Computed values

r²SCAN predicts that In3CuAg12 (P4/mmm) (under uniaxial strain of -1.2% in the [110] direction) has an average lateral strain of 0.389 %.
r²SCAN+D3(BJ) predicts that C5FeO5 (C2/c) (external pressure of 4.5 GPa) has a wavenumber of the lowest-lying optical phonon at the Brillouin zone centre (negative if imaginary) of 40.66 cm^-1.
r²SCAN gives Rb2NiPbO4 (P2/m) a ΔEf of -1.23 eV atom⁻¹.
r²SCAN gives Mn5Ni (Pmmm) (remark: doubtful: a missing or small moment may come from starting with too little spin, or none) a ΔEf of 0.49 eV atom⁻¹.